[DD-PBE0 on HSE06 geometries] diamond cubic silicon (space group #227), (v_Si–Ga_Si) defect complex, charge -1, spin 1, about C3v symmetry, nucleus: Si with 3 Si at 2.37 Å, with the most spin, mean of 3 alike: Voronoi atomic spin population ρ = 0.359 electrons